Within harmonic transition-state theory on optB88-vdW//rev-vdW-DF2, the Ru(acac)2(CO)2* → Ru(CH3C(O)CHC(CH2)O)(acac)(CO)2* + H* step on ruthenium (0001) bearing 5.0 adsorbed O atoms per nm² (1.59 nm² cell, acac: acetylacetonate) (remark: the same calculation in rev-vdW-DF2 missed its lab check on clean surfaces' barriers; any barrier to entering the layer is left out; may be too fast, as any rise to the separated fragments isn't counted) is found to have a log10 γ (reaction probability per gas-phase collision with the surface, no blocking by the layer, 300 °C) of 0.0.
the reaction N2H4* → NH2NH* + H* on Mo(110) precovered with 2.3 (EtCp) per nm² (1.75 nm² cell) was studied in harmonic transition-state theory on rev-vdW-DF2 (remark: this method missed its lab check on clean surfaces' barriers; any barrier to entering the layer is left out), where its log10 γ (reaction probability per gas-phase collision with the surface, no blocking by the layer, 300 °C) equals -0.1.